Computed values

When YSc2SiC [P4/mmm] is calculated with DFT-r2SCAN, the volume is 19 Å³ per atom.
We ran DFT-PBEsol on ordered Ga0.5Al0.5P [P3m1] (+1% (0001) biaxial strain) and found that its lowest optical phonon at the zone centre (negative if imaginary) is 86.63 cm⁻¹, its mean electronic relative permittivity is 9.512 and its long-wavelength refractive index (mean over directions) is 3.084.
We ran DFT-r2SCAN on intermetallic MgIn2ZnSn2 [Ibam] and found that its density is 6.265 g/cm³, its mean distance to the nearest neighbour is 2.921 Å, its lattice constant a is 6.175 Å, its lattice constant b is 14.53 Å, its lattice constant c is 6.578 Å and its mean distance from the Zn site to its 12 nearest neighbours is 3.128 Å.
When Na3Mn2AsO6 [C2/m] (on the lattice of Na3Mn2SbO6) is calculated with DFT-HSE06, the calculated smallest direct gap is 2.526 eV and the largest spin moment on one atom is 4.563 μB.